Formula & Space group & Theory & Shear modulus G [GPa] & Young's modulus [GPa] \\
\hline
TiCoRuGe & #216 & DFT (r2SCAN) & 83 & 220 \\
VFeB & #189 & DFT-PBE & 180.9 & 444 \\